DFT results

Crystal; Case; Method; Remark; Result
organosilicate glass (SiCOH) with CH2 as a quarter of its bridges (modelled as Si32C16O48H32); reaction Si-O + H2 → Si-H + H-O of one molecule with one Si-O bond, at one 1.63 Å bond picked for a low transition state, with the attacked Si bonded to 3 O and 1 C, and the leaving O to 2 Si at an angle of 127° to the bond; PBE0-D3(BJ) on r²SCAN+rVV10 geometries; "barely checked against measurements; the glass is a bond-switching model; probably about 0.2 eV too low, to judge by coupled cluster on molecules; the highest of 2 saddles"; "relative TS energy ΔETS (w.r.t. the gas-phase reactant and guest-free glass) 2.30 eV; E_act with respect to the molecule's most favorable state next to the bond 2.39 eV"
hydroxylated monoclinic ZrO2(-111), with 4.5 bridging OH per nm²; "reaction O-[C3H9Si]* + Ru(EtCp)2 → O-Ru(EtCp)* + [C3H9Si]EtCp (Ru(EtCp)2 = bis(ethylcyclopentadienyl)ruthenium) at a full inhibitor layer of (dimethylamino)trimethylsilane (bound by SiMe3(NMe2) + H* → SiC3H9* + C2H7N; 3.0 per nm²), less one molecule per cell,, 1.33 nm² cell"; optB88-vdW//r²SCAN+rVV10; "not checked against measurements; from a constrained structure, not a true saddle"; "transition-state energy referenced to the reactants at infinite separation 3.84 eV; energy barrier with respect to the adsorbed state 5.04 eV"
bare (110) face of molybdenum; "reaction [S]* + MoO2Cl2 → Cl* + [S]MoO2Cl* at a full inhibitor layer of hexanethiol (bound by HexSH → C6H13* + S* + ½ H2; 2.6 per nm²), 1.54 nm² of surface per supercell"; r²SCAN+rVV10; "not checked against measurements; from a constrained structure, not a true saddle"; "transition-state energy referenced to the reactants at infinite separation -2.09 eV; energy barrier with respect to the adsorbed state 0.42 eV"
OH-terminated amorphous SiO2 (4.1 OH nm⁻²); "reaction [C2H3O2]* + Ru(EtCp)(NC4H4) → EtCp* + [C2H3O2]Ru(NC4H4) (Ru(EtCp)(NC4H4) = (ethylcyclopentadienyl)(pyrrolyl)ruthenium) at a full inhibitor layer of acetic acid (bound by AcOH + OH* → C2H3O2* + H2O; 3.4 per nm²), 1.45 nm² of surface per supercell"; ωB97M-V//r²SCAN+rVV10; "not checked against measurements; a higher saddle may lie on the way; from a constrained structure, not a true saddle; one patch of a glass that a learned potential made; the slab has a lower form"; "transition-state energy referenced to the reactants at infinite separation 2.04 eV; energy barrier with respect to the adsorbed state 2.89 eV"
amorphous Al2O3 with 7.2 × 10¹⁴ F atoms/cm²; reaction MoOCl4 → MoOCl3* + Cl*, 1.11 nm² of surface per supercell; r²SCAN+rVV10; "this method missed its lab check on barriers; one patch of a glass that a learned potential made; the slab has a lower form"; transition-state energy referenced to the reactants at infinite separation -0.78 eV
bare TiN(100) slab; "reaction [Cl]* + Ru(EtCp)2 → EtCp* + [Cl]Ru(EtCp) (Ru(EtCp)2 = bis(ethylcyclopentadienyl)ruthenium) at a full inhibitor layer of chlorotrimethylsilane (bound by SiMe3Cl → SiC3H9* + Cl*; 2.2 per nm²), 1.78 nm² of surface per supercell"; rev-vdW-DF2//r²SCAN+rVV10; "not checked against measurements; from a constrained structure, not a true saddle; the reference layer relaxed to a lower form"; "transition-state energy referenced to the reactants at infinite separation 2.81 eV; energy barrier with respect to the adsorbed state 3.51 eV"
OH-terminated amorphous TiO2 (4.1 OH nm⁻²); "reaction [C4H12NSi]* + Ru(tmm)(CO)3 → [C4H12NSi]Ru(tmm)(CO)2* + CO (Ru(tmm)(CO)3 = tricarbonyl(trimethylenemethane)ruthenium) at a full inhibitor layer of bis(dimethylamino)dimethylsilane (bound by SiMe2(NMe2)2 + H* → SiC4H12N* + C2H7N; 2.0 per nm²), less one molecule per cell,, 1.46 nm² of surface per supercell"; ωB97M-V//r²SCAN+rVV10; "not checked against measurements; an unconfirmed saddle; one patch of a glass that a learned potential made"; "transition-state energy referenced to the reactants at infinite separation 1.24 eV; energy barrier with respect to the adsorbed state 2.10 eV"
non-crystalline Si4O5N2; reaction Si-N + H2O → Si-OH + H-N of one molecule with one Si-N bond, one typical 1.76 Å Si–N bond, bonded neighbours: 3 O and 1 N for the target Si, 3 Si for the outgoing N, whose back-bonds lie at 111° and 119° to the bond; r²SCAN+rVV10; "barely checked against measurements; a learned potential made the glass; probably about 0.2 eV too low, to judge by coupled cluster on molecules; the highest of 2 saddles"; "relative TS energy ΔETS (w.r.t. the gas-phase reactant and guest-free glass) 1.44 eV; E_act with respect to the molecule's most favorable state next to the bond 1.83 eV"